DFT results

Within DFT (r2SCAN), S_N in In1 N1 Zr2 (No. 194) (substituted fraction x = 1/8) is found to have a density of states within about 0.4 eV of the Fermi level of 0.400 states/eV per atom.
Within DFT-PBEsol, neutral V_H (2-fold site) in Al1 H5 K2 (No. 123) (32-atom cell, μi = μi(pure element)) is found to have a defect formation energy of 1.37 eV.
Within mBEEF, Zn substituting for B (site 2 of 2) in BS2 (P21/c) (1 in 8) (remark: doubtful: it includes the strain energy of another functional's geometry) is found to have a substitution energy of 1.43 eV.
ordered Mg0.6Hg0.4Se (No. 119) was studied in DFT-PBEsol, where its volume equals 27.2 Å³ per atom.
Cr_Al in Al2 Ni1 O4 (No. 141) (substituted fraction x = 1/8) was studied in DFT-PBEsol, where its substitution energy equals 2.86 eV.
Neutral Gd_i in Gd3 In1 O6 (No. 36) (40-atom cell, μi = μi(pure element)) was studied in DFT-PBEsol, where its defect formation energy equals 1.82 eV.
Within BEEF-vdW, the Ga3 Mg1 (111) surface (No. 221) (d_slab = 7.2 Å) (remark: doubtful: it includes the strain energy of another functional's geometry) is found to have a surface energy of 0.47 J/m².
Neutral Rh_Ge (site 4 of 4) in Ge4 Ir1 Rh3 (No. 6) (32-atom cell, μi = μi(pure element)) was studied in PET-OMAD-S (machine-learned potential), where its defect formation energy equals 2.83 eV.